Computed values

Q: What does ωB97M-V/C-PCM//B3LYP-D4 give for the aqueous Ge(OH)<sub>2</sub>F-OSiH<sub>3</sub> + HF reaction (Ge–O cleavage, SiGe oxide cluster model) (3 further explicit waters, etchant at 1 mol/L, associative path) (remark: this method missed its lab check)?
A: The Gibbs energy of the fourth intermediate relative to the separated reactants (adduct, 25 °C) is 25.1 kJ/mol, the Gibbs energy of the fifth transition state relative to the separated reactants (Ge-O breaks, 25 °C) is 26.2 kJ/mol and the Gibbs energy of the product complex relative to the separated reactants (25 °C) is 18.1 kJ/mol.

Q: What does ωB97M-V/SMD//B3LYP-D4 give for the Si–N scission of a water-solvated silicon nitride cluster (Si(NH<sub>2</sub>)<sub>3</sub>-N(SiH<sub>3</sub>)<sub>2</sub>) by H<sub>3</sub>PO<sub>4</sub> in combination with the H<sub>3</sub>O⁺ cation (3 further explicit waters, etchant at 1 mol/L, its parts already together, associative path) (remark: this method missed its lab check)?
A: The Gibbs energy of the fourth intermediate relative to the separated reactants (adduct, 25 °C) is -142.3 kJ/mol, the Gibbs energy of the fifth transition state relative to the separated reactants (3 H transfers, 25 °C) is -83.9 kJ/mol, the Gibbs energy of the fifth intermediate relative to the separated reactants (adduct, 25 °C) is -115.3 kJ/mol, the Gibbs energy of the sixth transition state relative to the separated reactants (Si-N breaks, 25 °C) is -94.3 kJ/mol and the Gibbs energy of the product complex relative to the separated reactants (25 °C) is -117.3 kJ/mol.

Task: estimate the PBE0-D3(BJ)/SMD//B3LYP-D4 result for Si-N bond breaking by H2O (HF-assisted, aqueous, Si3N4 cluster model SiF<sub>3</sub>-N(SiH<sub>3</sub>)<sub>2</sub>) (3 further explicit waters, etchant at 1 mol/L, associative path) (remark: this method missed its lab check).
Answer: Gibbs energy of the fourth intermediate relative to the separated reactants (adduct, 25 °C) -7.2 kJ/mol, Gibbs energy of the fifth transition state relative to the separated reactants (Si-F breaks and 2 H transfers, 25 °C) 49.6 kJ/mol, Gibbs energy of the fifth intermediate relative to the separated reactants (adduct, 25 °C) 21.4 kJ/mol, Gibbs energy of the sixth transition state relative to the separated reactants (Si-N breaks, 25 °C) 23.3 kJ/mol and Gibbs energy of the product complex relative to the separated reactants (25 °C) -10.2 kJ/mol

Q: What does ωB97M-V/C-PCM//B3LYP-D4 give for the cleavage of the Ge–O bond by HF in water for the Ge(OH)<sub>2</sub>F-OGe(OH)<sub>3</sub> cluster model of GeO<sub>2</sub> (3 further explicit waters, etchant at 1 mol/L, associative path) (remark: this method missed its lab check)?
A: The Gibbs energy of the fourth intermediate relative to the separated reactants (adduct, 25 °C) is 19.4 kJ/mol, the Gibbs energy of the fifth intermediate relative to the separated reactants (adduct, 25 °C) is 17.5 kJ/mol, the Gibbs energy of the sixth transition state relative to the separated reactants (Ge-O breaks, 25 °C) is 18.5 kJ/mol and the Gibbs energy of the product complex relative to the separated reactants (25 °C) is 7.5 kJ/mol.

Q: What does r²SCAN-D4/SMD//B3LYP-D4 give for the aqueous cleavage of the Si-N bond of Si(NH2)2F-NHSiH3 (a cluster model of silicon nitride) by H2SO4 (3 further explicit waters, etchant at 1 mol/L, its parts already together, associative path) (remark: this method missed its lab check)?
A: The Gibbs energy of the fourth intermediate relative to the separated reactants (adduct, 25 °C) is -70.9 kJ/mol, the Gibbs energy of the fifth intermediate relative to the separated reactants (adduct, 25 °C) is -83.6 kJ/mol, the Gibbs energy of the sixth transition state relative to the separated reactants (3 H transfers, 25 °C) is -69.6 kJ/mol, the Gibbs energy of the sixth intermediate relative to the separated reactants (adduct, 25 °C) is -116.9 kJ/mol, the Gibbs energy of the seventh transition state relative to the separated reactants (Si-N breaks, 25 °C) is -83.0 kJ/mol and the Gibbs energy of the product complex relative to the separated reactants (25 °C) is -107.7 kJ/mol.

Task: estimate the ωB97M-V/SMD//B3LYP-D4 result for aqueous-phase Si–N bond cleavage by H2O, aided by F⁻, in the SiN_x model cluster SiF<sub>3</sub>-N(SiH<sub>3</sub>)<sub>2</sub> (3 further explicit waters, etchant at 1 mol/L, associative path) (remark: this method missed its lab check).
Answer: Gibbs energy of the fourth intermediate relative to the separated reactants (adduct, 25 °C) -21.2 kJ/mol, Gibbs energy of the fifth intermediate relative to the separated reactants (adduct, 25 °C) 15.2 kJ/mol and Gibbs energy of the product complex relative to the separated reactants (25 °C) -31.4 kJ/mol

Q: What does ωB97M-V/C-PCM//B3LYP-D4 give for the attack of aqueous F⁻, accompanied by NH<sub>4</sub>⁺, on SiO<sub>2</sub> (modeled by the Si(OSiH<sub>3</sub>)F<sub>2</sub>-OSiH<sub>3</sub> cluster) with rupture of the Si–O bond (3 further explicit waters, etchant at 1 mol/L, its parts already together, associative path) (remark: this method missed its lab check)?
A: The Gibbs energy of the fourth intermediate relative to the separated reactants (adduct, 25 °C) is 28.9 kJ/mol and the Gibbs energy of the product complex relative to the separated reactants (25 °C) is 3.2 kJ/mol.

Q: What does ωB97M-V/C-PCM//B3LYP-D4 give for ethylenediamine-assisted hydrolysis of the Si–N bond in the silicon nitride cluster model SiF<sub>3</sub>-N(SiH<sub>3</sub>)<sub>2</sub> in aqueous solution (3 further explicit waters, etchant at 1 mol/L, associative path) (remark: this method missed its lab check)?
A: The Gibbs energy of the fourth intermediate relative to the separated reactants (adduct, 25 °C) is -37.5 kJ/mol, the Gibbs energy of the fifth transition state relative to the separated reactants (Si-N breaks, 25 °C) is -35.3 kJ/mol and the Gibbs energy of the product complex relative to the separated reactants (25 °C) is -78.9 kJ/mol.